Q: What does r2SCAN with independent particles and G0W0's gap, where absorption reaches 1 per μm give for ThNI (P4/nmm) (gap: G0W0, wavelength: 589, thickness: 500) (remark: by direct transitions alone, 0.84 eV above the indirect gap)?
A: The photon energy at α = 1 × 10⁴ cm⁻¹ is 5.03 eV.

Q: What does r2SCAN+U with independent particles and r2SCAN+U's gap, where absorption reaches 1 per μm give for V2SiO4 (Fd-3m) (gap: own, wavelength: 589, thickness: 500)?
A: The photon energy at α = 1 × 10⁴ cm⁻¹ is 2.45 eV.

Q: What does r2SCAN with independent particles and G0W0's gap, where absorption reaches 1 per μm give for SrCaSi2F12 (R-3m) (gap: G0W0, wavelength: 157, thickness: 500) (remark: 0.71 eV above the gap)?
A: The photon energy at α = 1 × 10⁴ cm⁻¹ is 13.63 eV.

Q: What does r2SCAN with independent particles and G0W0's gap, where absorption reaches 1 per μm give for chalcopyrite LiInSe2 (I-42d) (gap: G0W0, wavelength: 589, thickness: 500)?
A: The photon energy at α = 1 × 10⁴ cm⁻¹ is 3.17 eV.

Task: estimate the r2SCAN+rVV10 with independent particles and HSE06's gap, where absorption reaches 1 per μm result for CrVO4-type indium orthovanadate (gap: HSE06, wavelength: 589, thickness: 500).
Answer: photon energy at α = 1 × 10⁴ cm⁻¹ 4.97 eV

Task: estimate the r2SCAN with independent particles and G0W0's gap, where absorption reaches 1 per μm result for Cs2AuI (Fm-3m) (gap: G0W0, wavelength: 589, thickness: 500) (remark: by direct transitions alone, 0.16 eV above the indirect gap).
Answer: photon energy at α = 1 × 10⁴ cm⁻¹ 5.08 eV